First-principles data

| Compound | Case | Functional | Remark | Filled Kohn-Sham defect level relative to the conduction band minimum (charge -1, as a hydroxyl beside two trapped electrons) [eV] |
|---|---|---|---|---|
| H_i in a-InGaZnO4 | average over sites | r²SCAN | a learned potential made the glass; not checked against measurements; leaves out levels buried in the valence band, so may be too shallow; some of its traps are shallow in r2SCAN, and may ionise in a larger cell | -0.32 |